Calculated properties

| Crystal | Symmetry | Functional | Remark | Result |
|---|---|---|---|---|
| TlNb2PS10 | Pc, No. 7 | r2SCAN+rVV10 and r2SCAN | signs depend on the cell's orientation | piezoelectric coefficient e31 0.18 C/m2; piezoelectric coefficient e32 0.01 C/m2; piezoelectric coefficient e33 0.27 C/m2; piezoelectric coefficient e35 -0.03 C/m2 |
| InSiTe3 | P-31m, No. 162 | r2SCAN | - | binding energy E_b of the Frohlich hole polaron 10 meV; electron Fröhlich polaron binding energy 8 meV |